Computed values

At the optB88-vdW//rev-vdW-DF2 level, MoCl5 surface species on a Mo5Si3(110) slab with silicon termination (remark: the same calculation in rev-vdW-DF2 missed its lab check on binding energies) shows a harmonic free energy of adsorption at 10 Pa (200 °C) of -2.22 eV, a harmonic free energy of adsorption at 10 Pa (300 °C) of -1.91 eV and a harmonic free energy of adsorption at 10 Pa (400 °C) of -1.61 eV.
At the harmonic transition-state theory on RPBE//rev-vdW-DF2 level, Ru(acac)2* → Ru(CH3C(O)CHC(CH2)O)(acac)* + H* on Ru(0001) (acac: acetylacetonate) shows a log10 of the forward rate constant in s⁻¹ (200 °C) of 10.7, a log10 of the forward rate constant in s⁻¹ (300 °C) of 11.1, a log10 of the forward rate constant in s⁻¹ (400 °C) of 11.5 and a log10 of the backward rate constant in s⁻¹ (300 °C, per site at unit coverages) of 5.0.
According to ωB97M-V/SMD//B3LYP-D4, aqueous Si-O scission with the HF/H3O⁺ pair as the etchant (Si(OH)2F-OSiH3 cluster for SiO2) (explicit solvation by 3 extra waters, 1 molar etchant in preassociated form, associative channel) (remark: this method missed its lab check) has a Gibbs energy barrier at 25 °C (largest rise from the reactants or any minimum reached first) of 53.1 kJ/mol and a log10 of the Eyring rate per bond in s⁻¹ (25 °C, 1 mol/L of preassociated etchant) of 3.5.
According to r²SCAN+rVV10, Ca and Zr co-doped wurtzite GaN (8.33% and 8.33% of cation sites, respectively) ((0001) film, -2% biaxial strain, one Ga40Ca4Zr4N48 SQS) has an effective coordination number of N of 3.8 and a mean bond length of N of 1.953 Å.
At the r2SCAN level, a single N-for-O substitution in amorphous-phase In2O3 (O site, originally CN = 3 with r(O–In) = 2.07, 2.08, 2.14 Å) (remark: a learned potential made the glass; not checked against measurements, and a related check on crystals missed; a single hole may be bound too weakly; one site in one model) shows a transition level below conduction band (+1/0) of 0.36 eV, a transition level below conduction band (0/-1) of -0.39 eV, a transition level above valence band (+1/0) of 0.73 eV and a transition level above valence band (0/-1) of 1.48 eV.
According to CCSD(T) with measured sublimation enthalpies, the reaction IrF6(g) + 3/2 N2H4(g) → Ir(s) + 3/2 N2(g) + 6 HF(g) has a reaction enthalpy at 298 K of -9.38 eV.
According to r²SCAN+rVV10//rev-vdW-DF2, CHCHC on I/Rh(111) at an I precoverage of 4.0 atoms/nm² (1.01 nm² surface supercell) (remark: the same calculation in rev-vdW-DF2 missed its lab check on clean surfaces; the slab's lower magnetic state isn't used) has a formation energy (against CH4(g) and H2(g)) of 3.97 eV and a change in adsorption energy from the clean surface (positive if weaker) of 0.65 eV.
According to r²SCAN+rVV10, Mg and Si co-doped wurtzite GaN (12.5% and 12.5% of cation sites, respectively) (stress-free, Ga36Mg6Si6N48 SQS supercell, one configuration) has a mean Born effective charge of N (perpendicular to c) of -2.60 e and a mean Born effective charge of N (along c) of -2.72 e.
According to HSE06, H_i defect in amorphous In-Ga-Zn oxide, cation ratio In:Ga:Zn = 2:1:3 (remark: a learned potential made the glass; not checked against measurements) has a standard deviation over sites of the lowest single-hop barrier (charge +1, the proton moves to another O) of 0.20 eV.
According to rev-vdW-DF2, an adlayer of N(CH3)2 on Ru/Si-terminated CsCl-type RuSi(110) (0.97 nm² cell) has a work function (4.1 per nm²) of 2.95 eV, a mean Bader charge per adsorbate (4.1 per nm²) of -0.67 e, a work function (5.1 per nm²) of 3.53 eV and a mean Bader charge per adsorbate (5.1 per nm²) of -0.70 e.
At the HSE06 level, the point defect Ru_i in 2H-tungsten diselenide (remark: a lower state may be missing; a charge may not be stable; this method missed its lab check) shows a highest stable charge of 2 e and a lowest stable charge of -2 e.
According to PBEsol ΔSCF on r²SCAN+rVV10 geometries, a surface Si atom (bonded to 3 Co and 2 Si, and to O of the adsorbate; level with the adsorbate-free surface's top heavy atom) beside reacted SOCl2 (split into OS (on Co and Si) and 2 × Cl (on Co and Si)) on pristine CoSi2(111) terminated by a complete Si–Co–Si triple layer (at a coverage of 0.91/nm²) (remark: its lab check passed, but had no case like this; other products may be lower) has a core-level Si 2p3/2 binding energy (from the Fermi level, calibrated to one measured line) of 99.91 eV and a core-level Si 2p3/2 binding-energy shift (relative to the substrate's own line) of 0.34 eV.
At the ωB97M-V//ωB97X-D3(BJ) level, the reaction ZnCl2(NH3)(g) + e⁻ → ZnCl2⁻(g) + NH3(g) (remark: not checked against measurements) shows a thermochemical threshold energy at 0 K of -0.25 eV.
According to r²SCAN with HSE06 band edges, the point defect As_Al in InAl7N8 (space group No. 8) (alloy with ordered site occupancy, 2a crystallographic site with 4 adjacent nitrogen atoms, 1.91 Å away on average) has a highest stable charge of 2 e.
At the r²SCAN+rVV10 level, a parallel bilayer of SnS2 in AbC CaB stacking (site order: bottom to top, uppercase = anion) (remark: not checked against measurements) shows an energy relative to AbC AbC stacking of 73.25 meV per unit cell and an interlayer spacing between the facing atomic planes of 3.775 Å.
At the HSE06 ΔSCF on r²SCAN+rVV10 geometries level, an O atom (in O3Ru; bonded to Ru, and to 2 Si of the surface; one of 2 alike) of reacted RuO4 (split into O2Ru (on Si) and 2 × O (on Si)) on hydrogen-passivated Si(100)-2×1 surface with a single H on every dimer atom (at a coverage of 0.85/nm²) (remark: not checked against measurements; other products may be lower) shows a core-level O 1s binding-energy shift (relative to O bonded to Ru in gaseous RuO4) of -3.19 eV.
According to LDA, layered hexagonal (held flat) AlN with Mg on 4.17% of the cation sites and Ti on 4.17% of the cation sites (stress-free, one quasi-random Al44Mg2Ti2N48 cell) (remark: not checked against measurements) has a lattice constant a of 3.294 Å and a lattice constant c of 4.112 Å.
According to r²SCAN+rVV10//rev-vdW-DF2, SiBr3CH3 adsorbed on the Si-terminated (112) surface of tetragonal WSi2 (remark: the same calculation in rev-vdW-DF2 missed its lab check on binding energies) has a harmonic free energy of adsorption at 10 Pa (200 °C) of 0.75 eV, a harmonic free energy of adsorption at 10 Pa (300 °C) of 1.01 eV and a harmonic free energy of adsorption at 10 Pa (400 °C) of 1.26 eV.
At the scalar-relativistic CCSD(T) level, an isolated Ne⁰–S⁰ atom pair (lowest state identified, atoms colliding head-on, vs. initial relative kinetic energy) (remark: not checked against measurements) shows a distance of closest approach (at 1000 eV) of 0.3581 Å and a distance of closest approach (at 3000 eV) of 0.2201 Å.
According to scalar-relativistic r²SCAN, an isolated F⁰–Cd⁰ atom pair (lowest-energy state found, ratio of the interatomic potential to the unscreened nuclear repulsion) (remark: not checked against measurements) has a screening function (0.5 Å apart) of 0.0696, a screening function (0.6 Å apart) of 0.0463, a screening function (0.7 Å apart) of 0.0315, a screening function (0.8 Å apart) of 0.0218, a screening function (0.9 Å apart) of 0.0153 and a screening function (1 Å apart) of 0.0107.
According to harmonic transition-state theory on rev-vdW-DF2, the reaction Ti(CH3)(NH2)Cl3* + H* → Ti(NH2)Cl3* + CH4* on the N/Ti-terminated TiN(100) surface (remark: this method missed its lab check on barriers) has a log10 of the forward rate constant in s⁻¹ (200 °C, per site at unit coverages) of 0.0, a log10 of the forward rate constant in s⁻¹ (300 °C, per site at unit coverages) of 2.1, a log10 of the forward rate constant in s⁻¹ (400 °C, per site at unit coverages) of 3.6 and a log10 of the backward rate constant in s⁻¹ (300 °C, per site at unit coverages) of -11.2.
According to HSE06, the point defect W_Al in YAl3N4 (space group No. 8) (alloy with ordered site occupancy, 2a crystallographic site with 4 adjacent nitrogen atoms, 1.96 Å away on average) has a zero phonon line (electron capture at charge +3) of 1.89 eV, a relaxation energy (electron capture at charge +3) of 0.84 eV, a mean phonon energy (electron capture at charge +3) of 81 meV, a lower bound on the Huang Rhys factor (electron capture at charge +3) of 10.4, a classical barrier to nonradiative capture (electron capture at charge +3) of 0.33 eV and an emission peak if radiative (electron capture at charge +3) of 1.05 eV.
At the CCSD(T)//ωB97X-D3(BJ) level, the gas-phase dissociative electron attachment e⁻ + InMe2(NH2) → InMe(NH2)⁻ + CH3 (remark: not checked against measurements; a structure keeps a stray imaginary mode) shows a thermochemical threshold energy at 0 K of 1.19 eV.
At the TASK level, a missing silicon atom near the interface of pseudomorphic Si0.5Ge0.5 on Si(001) (2.1 Å deep in Si0.5Ge0.5 from interface 1, site coordinated by 2 Ge and 2 Si) (remark: one site in one model; a nearby site is lower; a lower state of another sort isn't counted; the same calculation in HSE06 missed its lab check) shows a transition level above valence band of Si0.5Ge0.5 (0/-1) of 0.19 eV.
At the r²SCAN ΔSCF on r²SCAN+rVV10 geometries level, a C atom (in C9H24HfN3; bonded to 3 H and N; one of 3 alike) of the adsorbed product of the step O-H* + Hf(NEtMe)4 → O-Hf(NEtMe)3* + HNEtMe on SiO2(101) (α-cristobalite, single SiOH: 4.9 nm⁻²) (at a coverage of 0.61/nm²) (remark: its lab check passed, but had no case like this; the product may have lower forms) shows a core-level C 1s binding energy (from the vacuum level of the adsorbate-free surface, calibrated to one measured line) of 290.55 eV.
At the scalar-relativistic r²SCAN level, an isolated pair of neutral Br and Os atoms (lowest electronic state found, classical scattering by the repulsive part of the potential, by centre-of-mass energy) (remark: not checked against measurements) shows a momentum-transfer cross section (at 100 eV) of 4.84 Å², a momentum-transfer cross section (at 300 eV) of 3.17 Å², a momentum-transfer cross section (at 1000 eV) of 1.80 Å² and a momentum-transfer cross section (at 3000 eV) of 0.998 Å².
According to HSE06 (relaxed in HSE06), a peroxide center from intrinsic hole trapping (q = +2) in amorphous indium-gallium-zinc oxide with a metal atom ratio of 1:2:1 (on atoms within a few Å of an O site at the top of the valence band, originally bonded to Ga at 1.92 Å, Zn at 1.92 Å, Zn at 1.95 Å, In at 2.41 Å) (remark: a learned potential made the glass; not checked against measurements, and a related check on crystals missed; one site in one model) has a transition level below conduction band (+2/0) of 1.38 eV and a transition level above valence band (+2/0) of 1.22 eV.
According to HSE06 on r²SCAN+rVV10 geometries, the SnS-type SnSe monolayer (in a form with no polar shift, on the polar form's lattice) (remark: not checked against measurements) has an energy relative to the polar form of 68.54 meV per 4-atom cell.
At the PBEsol level, wurtzite Al0.83Sc0.17N containing 16.7 at.% lanthanum relative to total cations (0 GPa, one Al32Sc8La8N48 quasirandom supercell, lowest of the unconstrained ferroelectric switching paths found, 48 formula units) (remark: not checked against measurements; the path passes a structure below both polar states) shows a switching barrier of 17.5 meV per formula unit.
At the HSE06 level, wurtzite GaN containing 16.7 at.% antimony relative to total cations (zero stress, single Ga40Sb8N48 SQS, monodomain state) (remark: the same calculation in r2SCAN+rVV10 missed its lab check) shows a piezoelectric constant d33 of 0.9 pm/V, a piezoelectric constant d31 of -0.3 pm/V, a piezoelectric constant d15 of -3.0 pm/V and a piezoelectric constant d33,f of a clamped film (along c) of 0.74 pm/V.
At the r²SCAN-D4//ωB97X-D3(BJ) level, the gas-phase dissociation GaMe(SH) → Ga(SH) + CH3 (remark: not checked against measurements) shows a bond dissociation energy at 0 K of 1.17 eV.
At the a mean-field microkinetic model on RPBE//rev-vdW-DF2 (worse than guessing on published processes) level, Cu thermal ALD process [CuCl]3/H2 on Cu(111) (doses: 10 Pa for 2 s then 100 Pa for 10 s, with 5 s purges) (remark: this model missed its lab check; growth may be false or begin too cold, as the functionals may put it too far downhill; self-limited growth) shows a net Cu growth per cycle (300 °C) of 2.5 atoms/nm².